DFT results

With r²SCAN+U, we obtain for Y5W4Mo2O26 in P1, #1 a formation energy of -2.73 eV per atom. With r²SCAN+U, we obtain for BiVO3 in P2_1/c, #14 a volume of 12.0 Å³ per atom. With r²SCAN, we obtain for Gd3SiO5N in Cmc2_1, #36 a magnetic moment of 0.00 μB per atom. Calculations on SiC in Pbca, #61 with r²SCAN yield a bulk modulus of 224 GPa. Experimentally, SiC (phase not stated) has a bulk modulus of 226 GPa (ceramic, ultrasonic pulse-echo). With r²SCANh, we obtain for Sr16Ca7AlVW7O48 in P1 a theoretical band gap of 3.67 eV. Calculations on an interstitial H atom (H(i)) in Ag20Ge10OS20 in P-1, #2 with the study of a defect (r²SCAN, against HSE06's band edges) yield a defect's formation energy in mid-gap, under the growth that favours it of 1.25 eV. With r²SCAN, we obtain for Mo3ReSi8 in P3221 a volume of 13.2 Å³ per atom. Calculations on the (110) surface of Hf2TaNbC4 in Imma with r²SCAN yield a surface energy of 1.75 J/m².